Calculated properties

We ran DFT-r2SCAN on Ca<sub>2</sub>Pb<sub>4</sub>Se<sub>3</sub>S<sub>3</sub> (Pmmm, no. 47) and found that its enthalpy of formation is -1.22 eV/atom.
We ran DFT-HSE06 on Pd<sub>3</sub>Si<sub>4</sub> (C2/m, no. 12) (remark: doubtful: it includes the strain energy of another functional's geometry) and found that its enthalpy of formation is -0.39 eV/atom.